Computed values

| compound | symmetry | system | method | remark | result |
|---|---|---|---|---|---|
| Au$_5$Ag$_2$ | R$\bar{3}$m | (0001) biaxial strain, ε = +0.75% | DFT (PBE) | - | density of states within about 0.2 eV of the Fermi energy 0.289 states/eV per atom; strain energy 1.170 meV/atom; mean in-plane normal stress in the tension-positive convention 1.403 GPa |
| ReRu$_3$ | P6$_3$/mmc | (10$\bar{1}$0) biaxial strain, ε = +1.5% | revPBE | - | density of states within about 0.2 eV of the Fermi energy 0.719 states/eV per atom |
| WMoCuAl$_5$ | P4/mmm | (001) in-plane biaxial strain of +1.6%, no out-of-plane cell relaxation | revTPSS | doubtful | density of states within about 0.2 eV of the Fermi energy 0.129 states/eV per atom |
| Mo$_2$RuN$_3$ | P$\bar{6}$m2 | - | DFT (PBEsol) | - | density of states within about 0.2 eV of the Fermi energy 0.531 states/eV per atom |
| CoPd$_2$NiGe$_4$ | Pm | - | DFT (LDA) | - | density of states within about 0.2 eV of the Fermi energy 0.314 states/eV per atom; Hill shear modulus 63.45 GPa; Hill-averaged Young's modulus 168.8 GPa; Poisson's ratio (Hill) 0.330; polycrystalline longitudinal sound velocity 5.216 km s⁻¹; v$_t$ (polycrystal) 2.627 km s⁻¹ |
| TiTaNbN$_3$ | P3m1 | - | WC | - | density of states within about 0.2 eV of the Fermi energy 0.417 states/eV per atom |
| Al2 Ga1 In1 Se6 | P3̄m1, No. 164 | - | PBEsol+D3(BJ) | - | density of states within about 0.2 eV of the Fermi energy 0.349 states/eV per atom |
| In4GaPAs4 | I4mm | -4.5% uniaxial strain along [100] | DFT (PBE) | - | density of states within about 0.2 eV of the Fermi energy 0.522 states/eV per atom; strain energy 9.008 meV/atom; uniaxial stress σ (positive in tension) -2.849 GPa |